DFT results

formula; system; theory; remark; reaction energy [eV]
Si(001)-2x1:Cl; "reaction C (second layer) + Si (top layer) → C (top layer) + Si (second layer) (direct exchange between the top two layers; the two bonded atoms swap places directly, with no adatom or vacancy to help), 2.36 nm² surface cell"; r²SCAN+rVV10; not checked against measurements; 1.34